[r2SCAN] Zr2PdZn2 (C2/m): real part of the dielectric constant at a wavelength of 633 nm = -5.9, imaginary dielectric function ε_2(633 nm) = 19
[r2SCAN] TaCo5 (Cmmm): real part of the dielectric constant at a wavelength of 633 nm = 6.5, imaginary dielectric function ε_2(633 nm) = 33
[r2SCAN] Rh5AuZn6 (Immm, no. 71): real part of the dielectric constant at a wavelength of 633 nm = -1.5, imaginary dielectric function ε_2(633 nm) = 18
[r2SCAN] Y2MgRu3 (P63/mmc, no. 194): real part of the dielectric constant at a wavelength of 633 nm = -2.7, imaginary dielectric function ε_2(633 nm) = 23
[r2SCAN] Ni4RuGa5 (P4/mmm, no. 123): real part of the dielectric constant at a wavelength of 633 nm = -0.74, imaginary dielectric function ε_2(633 nm) = 14
[r2SCAN] Ca2Ir2GaAl (Ibam): real part of the dielectric constant at a wavelength of 633 nm = 0.40, imaginary dielectric function ε_2(633 nm) = 17
[r2SCAN+rVV10] La2AsTe (P4/mmm, no. 123): real part of the dielectric constant at a wavelength of 633 nm = 6.9, imaginary dielectric function ε_2(633 nm) = 4.6
[r2SCAN] La2IrPt4Ga3 (P-4m2, no. 115): real part of the dielectric constant at a wavelength of 633 nm = -6.2, imaginary dielectric function ε_2(633 nm) = 18
[r2SCAN] Mg2PdAu2 (C2/m): real part of the dielectric constant at a wavelength of 633 nm = -13, imaginary dielectric function ε_2(633 nm) = 8.6
[r2SCAN+rVV10] PtIrSe4 (P2/m, no. 10): real part of the dielectric constant at a wavelength of 633 nm = 7.0, imaginary dielectric function ε_2(633 nm) = 15
[r2SCAN+rVV10] Sr6PdPt (Amm2, no. 38): real part of the dielectric constant at a wavelength of 633 nm = -7.3, imaginary dielectric function ε_2(633 nm) = 8.4
[r2SCAN] Sr3Ga11 (Immm, no. 71): real part of the dielectric constant at a wavelength of 633 nm = -5.1, imaginary dielectric function ε_2(633 nm) = 26
[r2SCAN] La3RhIrPdSn3 (P-6): real part of the dielectric constant at a wavelength of 633 nm = 7.7, imaginary dielectric function ε_2(633 nm) = 23
[r2SCAN] Zr2Zn2InGa (P-6m2, no. 187): real part of the dielectric constant at a wavelength of 633 nm = 4.0, imaginary dielectric function ε_2(633 nm) = 19
[r2SCAN] Sc2Ni2Bi (P4/mbm, no. 127): real part of the dielectric constant at a wavelength of 633 nm = 1.7, imaginary dielectric function ε_2(633 nm) = 23
[r2SCAN] CaMg6Ag6 (Immm, no. 71): real part of the dielectric constant at a wavelength of 633 nm = -19, imaginary dielectric function ε_2(633 nm) = 6.0
[r2SCAN] Sc6RuSb2 (P-62m): real part of the dielectric constant at a wavelength of 633 nm = 2.1, imaginary dielectric function ε_2(633 nm) = 10
[r2SCAN] Ir (P42/mnm): real part of the dielectric constant at a wavelength of 633 nm = -22, imaginary dielectric function ε_2(633 nm) = 46
[r2SCAN] Fe3Al (triiron aluminide) (P63/mmc, no. 194): real part of the dielectric constant at a wavelength of 633 nm = -5.1, imaginary dielectric function ε_2(633 nm) = 25
[r2SCAN] TaFe4Pd (F-43m, no. 216): real part of the dielectric constant at a wavelength of 633 nm = -1.2, imaginary dielectric function ε_2(633 nm) = 26
[r2SCAN] Ir3ZnGa2 (P4/mmm, no. 123): real part of the dielectric constant at a wavelength of 633 nm = 2.5, imaginary dielectric function ε_2(633 nm) = 15
[r2SCAN] Ni3AuAl2 (P4/mmm, no. 123): real part of the dielectric constant at a wavelength of 633 nm = -6.4, imaginary dielectric function ε_2(633 nm) = 14
[r2SCAN] Pu3Pb (Pm-3m, no. 221): real part of the dielectric constant at a wavelength of 633 nm = 4.0, imaginary dielectric function ε_2(633 nm) = 27
[r2SCAN] Dy4CoCd (F-43m, no. 216): real part of the dielectric constant at a wavelength of 633 nm = 0.32, imaginary dielectric function ε_2(633 nm) = 18